With PBEsol ΔSCF on r²SCAN+rVV10 geometries, we obtain for a surface Hf atom (bonded to 6 O, and to F of the adsorbate; 1.1 Å below the adsorbate-free surface's top heavy atom) beside intact adsorbed CHF3 on clean (-111) face of HfO₂ in the monoclinic phase (adsorbed at a surface density of 0.76 × 10¹⁴ per cm²) (remark: its lab check passed, but had no case like this; its calibration, in a metal, may not carry over; less sure for a transition metal in a compound) a binding energy Eb of the hafnium 4f7/2 level with respect to the vacuum level of the surface without adsorbates (calibrated to one measured line) of 21.53 eV.